Calculated properties

We ran ωB97M-V/SMD//B3LYP-D4 on the aqueous oxidation of the Si-Sb bond of SiH2(OH)-SbH2 (a cluster model of antimony-doped silicon) by peracetic acid (3 further explicit waters, etchant at 1 mol/L, multistep oxidation) (remark: this method missed its lab check; in ωB97M-V/SMD it lies below a neighboring minimum, so is no barrier from that side) and found that its Gibbs free energy change from the isolated reactants to the second transition state (hydrogen transfer) at 25 °C is -227.4 kJ/mol.
We ran PBE0-D3(BJ)/SMD//B3LYP-D4 on the aqueous cleavage of the Si-O bond of Si((CH2)3NH2)(OH)2-OSiH3 (a cluster model of a low-k film or a silane's monolayer) by HF with H3O⁺ (3 further explicit waters, etchant at 1 mol/L, its parts already together, associative path) (remark: this method missed its lab check; in ωB97M-V/SMD it lies below a neighboring minimum, so is no barrier from that side) and found that its Gibbs free energy change from the isolated reactants to the second transition state (hydrogen transfer) at 25 °C is -10.0 kJ/mol.
When aqueous Si–N hydrolysis (cluster: Si(OH)3-N(CH3)2, model for: SiCN, reagent: H2O, assisting species: H3PO4) (3 added explicit waters, c(etchant) = 1 mol/L, along the associative path) is calculated with LC-ωPBE-D3(BJ)/SMD//B3LYP-D4 (remark: this method missed its lab check; in ωB97M-V/SMD it lies below a neighboring minimum, so is no barrier from that side), the Gibbs free energy change from the isolated reactants to the second transition state (hydrogen transfer) at 25 °C is -18.8 kJ/mol.
When the aqueous cleavage of the Ga-P bond of Ga(OH)2(H2O)-PH2 (a cluster model of GaP) by acid hydrolysis with H3O⁺ (6 further explicit waters, etchant at 1 mol/L, hydrolysis) is calculated with r2SCAN-D4/SMD//B3LYP-D4 (remark: this method missed its lab check; in ωB97M-V/SMD it lies below a neighboring minimum, so is no barrier from that side; includes the metal's uptake of water; the metal may hold too few waters), the G_rel(TS2) at 25 °C (Ga–P bond rupture, isolated reactants = 0) is -21.5 kJ/mol.